Q: What does PBEsol give for a slab model of the (10-10) surface of Hf3RhPd2Al3 (thickness t ≈ 12 Å (ordered-cell indices), Pt substitution at the outermost Pd sites)?
A: The mean NN distance is 2.604 Å, the geometric thickness (center to center of the outermost atoms) is 10.58 Å and the separation between a replacement atom and the closest atom in the rest of the thin film is 2.608 Å.

Task: estimate the PBEsol result for neutral antisite Fe on the Pt sublattice (Fe_Pt) in Mn2Fe3PtNi2 in Pm (32 atoms per supercell) (remark: doubtful: the cells may be in different spin or electronic states, so their differences needn't come from the stated change).
Answer: N(E) within ~0.4 eV of E_F 1.117 states/eV per atom and near-E_F spin polarization -13.20 %